{"compound": "Ca2Mn3O8", "space_group": "R-3m", "system": "temperature: 300", "method": "Boltzmann equation in r2SCAN", "r2SCAN Boltzmann-equation mean phonon linewidth relative to frequency at room temperature [%]": 0.70, "coherence fraction κ_C/(κ_P + κ_C) at room temperature from r2SCAN BTE calculations [%]": 1.85}